Computed values

## amorphous InGaZnO4, O atom (neighbours Ga at 1.85 Å (which has 4 O), Zn at 2.05 Å (5 O), Zn at 2.12 Å (5 O), In at 2.19 Å (5 O); 3.77 Å from the defect) at interstitial H (charge -1; as H on metal; nearest metals Zn at 1.6 Å, In at 1.9 Å, Zn at 2.6 Å, Ga at 3.0 Å and In at 3.3 Å)
r²SCAN ΔSCF results
remark: not checked against measurements; a learned potential made the glass; usually not the lowest form at this charge; without the cell's charged background, about 0.2 eV higher per unit of positive charge
core-level O 1s binding-energy shift (relative to its element's mean in the defect-free film): -0.04 eV